Computed values

* monoclinic Mg3RbCsSiAs4 (space group P2, #3), +3% shear, axes [010] and [100]: r²SCAN static dielectric constant ε0 11.9
* rhombohedral SrBaSbI (space group R3m, #160): optB88-vdW (remark: without LO-TO splitting) highest phonon wavenumber at q = 0 (without LO–TO splitting) 127 cm-1